DFT results

We ran MS-B86bl on GaSiSn2Bi2 [Pm] (remark: doubtful: it includes the strain energy of another functional's geometry) and found that its GaSnBi–SiSnBi mixing energy (I4mm endmembers as reference) is 10.09 meV per atom.